First-principles data

## La4IrO7 [C2/m]
DFT-r2SCAN results
volume: 15.5 Å³ per atom

## SnAs2O6 [P-31m]
DFT-r2SCAN results
volume: 12.4 Å³ per atom

## Ni(BF4)F [P4/n]
r2SCAN+U+rVV10 results
volume: 10.6 Å³ per atom

## SbSi2As9Te3Se3 [R3]
DFT-r2SCAN results
volume: 31.2 Å³ per atom

## Lu3Cu3AlSi2 [Cmc2_1]
DFT-r2SCAN results
volume: 17.6 Å³ per atom

## Be2SnSiAs4 [Pc]
DFT-r2SCAN results
volume: 20.6 Å³ per atom

## Co2Sn13 [P-1]
DFT-r2SCAN results
volume: 25.9 Å³ per atom

## Ag18AuHg3In6 [C2/m]
DFT-r2SCAN results
volume: 18.9 Å³ per atom